tetragonal ZrO2, ruthenium-on-zirconium substitution (Ru_Zr) by DFT-HSE06 => distance from the Ru atom to its nearest neighbour, O (charge -1) 2.02 Å, displacement of the Ru atom from the lattice site (charge -1) 0.34 Å, distance from the Ru atom to its nearest neighbour, O (charge -4) 2.02 Å, displacement of the Ru atom from the lattice site (charge -4) 1.28 Å
HfSiO4 (I4_1/amd), ruthenium-on-hafnium substitution (Ru_Hf) by DD-RSH-CAM => distance from the Ru atom to its nearest neighbour, O (charge +2) 1.92 Å, displacement of the Ru atom from the lattice site (charge +2) 0.16 Å, distance from the Ru atom to its nearest neighbour, O (charge +1) 1.95 Å, displacement of the Ru atom from the lattice site (charge +1) 0.34 Å, distance from the Ru atom to its nearest neighbour, O (charge 0) 2.02 Å, displacement of the Ru atom from the lattice site (charge 0) 0.05 Å